Calculated properties

1. Ga$_{2}$Pt$_{3}$ (space group P6$_{3}$/mmc, #194): DFT-r2SCAN reflectance (450 nm) 56 %, reflectance (550 nm) 53 %, reflectance (633 nm) 53 %, reflectance (650 nm) 52 %
2. CoPd3 (space group Pm-3m): DFT-r2SCAN plasma frequency 6.14 eV, rms Fermi velocity 4.96 ×10⁵ m/s, resistivity times mean free path 8.18 ×10⁻¹⁶ Ω m², spin polarisation of current 28 %
3. CrZn$_{2}$ (space group C2/m, #12): DFT-r2SCAN mean Bader basin volume (Cr) 13.0 Å³, mean Bader basin volume (Zn) 14.8 Å³
4. AgCu$_{3}$F$_{12}$Rb$_{4}$ (space group I4/mmm, #139): r2SCAN+U net magnetic moment 0.00 μB/atom
5. F$_{6}$LiNa$_{2}$Tl (space group P2$_{1}$/c, #14): DFT-r2SCAN electron mass (at 10° from the normal to the ab plane) 0.86 m_e, electron mass (along b) 0.91 m_e, electron mass (at 10° from a) 0.93 m_e
6. Cr$_{2}$CsGaO$_{8}$ (space group P$\bar{3}$m1, #164): DFT-r2SCAN mean Bader basin volume (Cs) 34.4 Å³, mean Bader basin volume (Ga) 6.7 Å³, mean Bader basin volume (Cr) 7.3 Å³, mean Bader basin volume (O) 16.8 Å³
7. Mg5In6 (space group P-1): DFT-r2SCAN mean Bader charge (Mg) 1.44 e, mean Bader charge (In) -1.20 e
8. Au$_{2}$GeSc (space group Cmcm, #63): DFT-r2SCAN mean Bader basin volume (Sc) 11.6 Å³, mean Bader basin volume (Au) 22.8 Å³, mean Bader basin volume (Ge) 16.4 Å³
9. CrHoO$_{6}$Te (space group P$\bar{3}$1c, #163): r2SCAN+U elastic constant (C11) 313 GPa, elastic constant (C12) 135 GPa, elastic constant (C13) 112 GPa, elastic constant (C33) 206 GPa, elastic constant (C44) 94.7 GPa, elastic constant (C15) 23.4 GPa
10. SiSn$_{4}$Te$_{6}$ (space group Cc, #9): r2SCAN+rVV10 shifted to the HSE06 gap refractive index at 589 nm (along a) 3.73, refractive index at 589 nm (perpendicular to the ab plane) 4.14, refractive index at 589 nm (along b) 4.09
11. Mo$_{2}$NbV (space group Fm$\bar{3}$m, #225): DFT-r2SCAN interband ε2 (3 eV) 20, interband ε2 (5 eV) 16
12. β-MgMoO$_{4}$ (space group C2/m, #12): DFT-r2SCAN hole mass (along b) 3.5 m_e, hole mass (at 9° from the normal to the bc plane) 8.6 m_e, hole mass (at 9° from c) 48 m_e
13. Ta2AuZn (space group P4mm): DFT-r2SCAN mean Bader charge (Ta) 0.40 e, mean Bader charge (Au) -0.77 e, mean Bader charge (Zn) -0.04 e
14. BeBr$_{4}$CsLi (space group P2$_{1}$/m, #11): r2SCAN+rVV10 mean electron effective mass 0.35 m_e
15. FeMgO$_{10}$Si$_{4}$ (space group P4/ncc, #130): r2SCAN+U electron density of states mass 11 m_e, effective density of conduction states at 300 K 9.5e+20 per cm³, distance to the next conduction band of its spin 0.00 eV, distance to the conduction bottom of the other spin 0.05 eV, hole density of states mass 18 m_e, effective density of valence states at 300 K 1.9e+21 per cm³
16. Sr4Au3Zn (space group Pmm2): DFT-r2SCAN shear modulus 16.5 GPa, Young's modulus 43.2 GPa, Poisson ratio 0.31, density 7.00 g/cm³, hydrostatic bulk modulus 37.3 GPa, universal anisotropy index 0.34